Simulation summary

r2SCAN+U gives Li2Mn2Si4O11 (P-1) (remark: the magnetic order is undecided) a total magnetic moment per atom of 0.00 Bohr magnetons per atom.